Simulation summary

Task: estimate the r²SCAN + a Boltzmann size-effect model result for Li2AgAl in No. 216 ((110) single crystal, in-plane transport perpendicular to [1-10], fully diffuse surface scattering (p = 0)) (remark: not checked against measurements; its bulk resistivity comes from a calculation that missed its lab check).
Answer: thin-film resistivity at 295 K (5 nm thick) 13.7 μΩ cm, thin-film resistivity at 295 K (10 nm thick) 10.4 μΩ cm and thin-film resistivity at 295 K (20 nm thick) 8.58 μΩ cm

Q: What does HSE06 on r²SCAN geometries give for P63mc 4H-SiC with 2.78% Sb occupancy of the C sublattice (1.3×10²¹ cm⁻³) (r2SCAN cell dimensions of the dopant-free crystal, periodic neutral dopants, h site 4-fold coordinated by Si, local point group 3m, spin-orbit effects excluded) (remark: not checked against measurements; another form is close in energy, and other methods may prefer it)?
A: The number of free electrons per dopant is 1.

Task: estimate the binary-encounter-Bethe (BEB) theory on Hartree-Fock orbitals with an ωB97M-V threshold result for gaseous AlMe2(vinyl) (name: dimethyl(vinyl)aluminium) (remark: not checked against measurements).
Answer: total electron-impact ionization cross section at 70 eV 14.0 Å², total electron-impact ionization cross section at 100 eV 13.4 Å², total electron-impact ionization cross section at 200 eV 10.3 Å², total electron-impact ionization cross section at 500 eV 5.91 Å² and total electron-impact ionization cross section at 1000 eV 3.55 Å²

Task: estimate the scalar-relativistic r²SCAN result for a free pair of neutral barium and iridium atoms (unrestricted formalism, lowest electronic state obtained).
Answer: expectation value of S² (0.9 Å apart) 0.96, expectation value of S² (1 Å apart) 0.76, expectation value of S² (1.1 Å apart) 0.76, expectation value of S² (1.2 Å apart) 0.75, expectation value of S² (1.3 Å apart) 0.75 and expectation value of S² (1.4 Å apart) 0.75

Task: estimate the RPA+rSE@PBEsol//r²SCAN+rVV10 result for aniline adsorbed on β-Si3N4(0001) with 6.0 OH and 6.0 NH per nm² (coverage 0.67 per nm², intact) (remark: not checked against measurements; the surface is metastable, as it has a lower form).
Answer: adsorption energy (negative if bound) -0.69 eV

Task: estimate the harmonic transition-state theory on r²SCAN+rVV10//rev-vdW-DF2 result for dissociation of adsorbed BH2OC(CH3)(CHC(CH3)(O)) into acac* and BH2* on Rh(211) (acac: acetylacetonate) (remark: the same calculation in rev-vdW-DF2 missed its lab check on barriers; the slab's lower magnetic state isn't used).
Answer: log10 of the forward rate constant in s⁻¹ (200 °C) 4.1, log10 of the forward rate constant in s⁻¹ (300 °C) 5.7, log10 of the forward rate constant in s⁻¹ (400 °C) 6.9, log10 of the backward rate constant in s⁻¹ (300 °C, per site at unit coverages) 4.6 and log10 of the reaction probability per collision from the gas (300 °C) 0.0

Task: estimate the r²SCAN + transition-state theory with r²SCAN vibrations result for the Si vacancy on the Hf/Si-terminated (110) surface of FeB-type HfSi (without surface reconstruction) (remark: this method missed its lab check on pure metals' adatoms; a lower path may exist; uses lower magnetic states in which it wasn't relaxed; another, rearranged cut of this plane is lower; this ideal face wouldn't be stable in equilibrium).
Answer: log10 of the defect's own diffusion coefficient in cm²/s at 300 °C (along [001]) -23.3, log10 of the surface mass-transport diffusivity δD in cm³/s at 100 °C (along [001], stoichiometric crystal) -73.2, log10 of the surface mass-transport diffusivity δD in cm³/s at 300 °C (along [001], stoichiometric crystal) -50.5 and log10 of the surface mass-transport diffusivity δD in cm³/s at 400 °C (along [001], stoichiometric crystal) -44.2

Task: estimate the B2GP-PLYP-D3(BJ)//ωB97X-D3(BJ) result for the gas-phase dissociative electron attachment e⁻ + MoO2(OEt) → MoO(OEt) + O⁻ (remark: not checked against measurements).
Answer: thermochemical threshold energy at 0 K 5.20 eV

Task: estimate the ωB97M-V//ωB97X-D3(BJ) result for gaseous GeH2Br2 (name: dibromogermane).
Answer: Br 4p share of the extra electron's orbital in the relaxed anion 38 %, Ge 4p share of the extra electron's orbital in the relaxed anion 35 %, Ge 4s share of the extra electron's orbital in the relaxed anion 18 %, H 1s share of the extra electron's orbital in the relaxed anion 5 % and root-mean-square radius of the extra electron's orbital in the relaxed anion 2.3 Å

Task: estimate the HSE06 on r²SCAN geometries result for a Zn atom (bonded to 4 O; to 5 O without the defect; 2.93 Å from the defect) at an O vacancy (charge 0; the missing O was bonded to 1 In and 3 Zn; nearest metals In at 1.5 Å, Zn at 1.5 Å, Zn at 2.4 Å, Zn at 2.9 Å and In at 3.5 Å) in amorphous InGaZnO_x (In/Ga/Zn molar ratio 5/1/6) (remark: such values missed their lab check; a learned potential made the glass; it may ionize in a larger cell).
Answer: quadrupole coupling C_Q of ⁶⁷Zn -33.5 MHz

Task: estimate the ωB97M-V/SMD//B3LYP-D4 with 12 explicit outer waters result for the aqueous half-reaction [Co(C3H2O4)(H2O)4]⁺ + e⁻ ⇌ [Co(C3H2O4)(H2O)4] (ligand, in any protonation state: malonate) (remark: the method's mean absolute error on like measurements is 0.19 V; a structure keeps a stray imaginary mode).
Answer: standard reduction potential vs SHE 1.31 V

Q: What does r²SCAN give for substitutional Mn on the Ir sublattice at an anti-phase boundary on (110) in IrAl in No. 221 (fault vector 1/2[1-11], slid laterally off the ideal configuration) (remark: a structure wasn't relaxed in its final electronic state)?
A: The magnetic moment of Mn (on the site nearest the fault plane) is 3.50 μB.

Q: What does r²SCAN+rVV10 give for MeOH adsorbed on hydroxylated α-Al2O3(0001), with 15.3 bridging OH per nm² (coverage 0.73 × 10¹⁴ cm⁻², molecular state)?
A: The deformation energy of the surface is 0.07 eV, the deformation energy of the adsorbate is 0.03 eV, the interaction energy of the deformed adsorbate and surface is -0.83 eV, the nonlocal dispersion term of the adsorption energy is -0.15 eV, the zero-point energy change on adsorption is 0.05 eV and the highest harmonic wavenumber of the adsorbate is 3175 cm-1.

Q: What does DD-r²SCAN give for Si on Ga's site next to a vacancy of In in InGaZnO4 in P2/m (with its cations ordered, in its lowest form at each charge) (remark: not checked against measurements)?
A: The relaxation volume (charge -2, Fermi level at the valence band top) is -2.8 Å³, the relaxation volume (charge -2, Fermi level at the conduction band bottom) is -10.2 Å³, the slope of the formation energy with tensile biaxial strain in the (001) plane (charge -2, Fermi level at the valence band top) is 107 meV/% and the slope of the formation energy with tensile strain under uniaxial stress along [100] (charge -2, Fermi level at the valence band top) is 26 meV/%.

Q: What does r²SCAN-D4/SMD//B3LYP-D4 give for the aqueous cleavage of the Si-H bond of Si(OSiH3)3-H (a cluster model of silicon's native oxide) by HF (3 further explicit waters, etchant at 1 mol/L, associative path) (remark: this method missed its lab check)?
A: The Gibbs energy barrier at 25 °C (largest rise from the reactants or any minimum reached first) is 64.1 kJ/mol and the log10 of the Eyring rate per bond in s⁻¹ (25 °C, 1 mol/L of etchant) is 1.6.

Task: estimate the DD-PBE0 on HSE06 geometries result for In-site Na in bixbyite indium oxide in No. 206 (charge -1, spin 1/2, on the In site with 6 O at a mean 2.18 Å, about C1 symmetry, nucleus: Na with 6 O at 2.29 to 2.48 Å, part of the defect, 2.48 Å from the atom with the most spin) (remark: this charge is never the stable one).
Answer: quadrupole coupling eQVzz/h of ²³Na 3.35 MHz and net spin on the atom (in its Voronoi cell) 0.002 electrons

Task: estimate the ωB97M-V/SMD//B3LYP-D4 result for the first transition state for cleavage of the Si-N bond in the silicon nitride cluster model Si(NH2)3-NHSi(OH)3 by aqueous HF2⁻ (3 further explicit waters, etchant at 1 mol/L, associative path; at this point: Si-F forms).
Answer: Si-N Wiberg bond order (bond to the leaving group) 0.80, intrinsic atomic orbital charge on the central Si 1.76 e, intrinsic atomic orbital charge on the leaving N -1.20 e and Si-F Wiberg bond order (forming bond) 0.15

Task: estimate the PBEsol + Boltzmann transport result for CaNi2Si in P63/mmc (remark: the same calculation in r2SCAN missed its lab check).
Answer: electron mean free path at 295 K, as ρλ over the phonon-limited resistivity (along a) 8.88 nm, electron mean free path at 295 K, as ρλ over the phonon-limited resistivity (along c) 7.44 nm, current-weighted electron mean free path at 295 K (along a) 9.38 nm and current-weighted electron mean free path at 295 K (along c) 9.54 nm

Q: What does PBEsol (partly with r²SCAN force constants) + T-matrix and Boltzmann transport give for O-site S in β-gallium oxide (O site (CN = 3, two octahedral Ga neighbors), charge state 0, defect density 1e20 cm^-3, mean over crystal directions) (remark: the same calculation in r2SCAN missed its lab check)?
A: The lattice thermal conductivity at 200 K is 25.5 W/(m K), the lattice thermal conductivity at 400 K is 11.6 W/(m K) and the lattice thermal conductivity at 600 K is 7.58 W/(m K).

Task: estimate the rev-vdW-DF2 on r²SCAN+rVV10 geometries result for single Pt adatom on a free-standing pristine InSe monolayer (remark: not checked against measurements).
Answer: barrier to pass through the sheet from its deepest site 1.88 eV

Q: What does r²SCAN + T-matrix and Boltzmann transport give for Si-site Pd in zinc-blende GeSi (ordered approximant, 1×10²⁶ neutral defects/m³) (remark: this method missed its lab check; may not be converged in the phonon mesh; rough, as its electronic state depends on the k-points; the real, disordered material conducts heat much less well; rough, as an atom is too loosely held to be harmonic)?
A: The lattice thermal conductivity at 200 K is 20.1 W/(m K), the lattice thermal conductivity at 400 K is 16.9 W/(m K) and the lattice thermal conductivity at 600 K is 14.5 W/(m K).

Task: estimate the ωB97M-V/C-PCM//B3LYP-D4 result for the splitting of the Zn(OH)(H2O)2-OZn(OH)(H2O)2 cluster at its Zn-O linkage by OH⁻ in aqueous medium (model for IGZO, ITO and other In, Ga, Zn or Sn oxides) (hydrolytic pathway, 1 M etchant, 3 added explicit waters) (remark: this method missed its lab check; the metal has fewer neighbors than in many solids, so may react far more easily than its film; the metal may hold too few waters; ωB97M-V's barriers on metals are below measured ones; forms with a further bridge, which can be much lower, were left out).
Answer: Gibbs energy barrier at 25 °C (largest rise from the reactants or any minimum reached first) 41.7 kJ/mol and log10 of the Eyring rate per bond in s⁻¹ (25 °C, 1 mol/L of etchant) 5.5

Task: estimate the r²SCAN+rVV10 result for benzene adsorbed on α-cristobalite SiO2(101) with 2.4 OSiMe3 and 2.4 OH per nm² (coverage 0.61 × 10¹⁴ cm⁻², molecular state) (remark: one of several forms of this termination).
Answer: deformation energy of the surface 0.03 eV, deformation energy of the adsorbate 0.00 eV, interaction energy of the deformed adsorbate and surface -0.52 eV and nonlocal dispersion term of the adsorption energy -0.34 eV

Q: What does scalar-relativistic LDA give for an isolated pair of neutral Ar and Rh atoms (lowest electronic state found, relative to the separate atoms) (remark: not checked against measurements)?
A: The interaction energy (2 Å apart) is -0.110 eV, the interaction energy (2.2 Å apart) is -0.594 eV, the interaction energy (2.4 Å apart) is -0.591 eV, the interaction energy (2.6 Å apart) is -0.454 eV, the interaction energy (2.8 Å apart) is -0.328 eV and the interaction energy (3 Å apart) is -0.173 eV.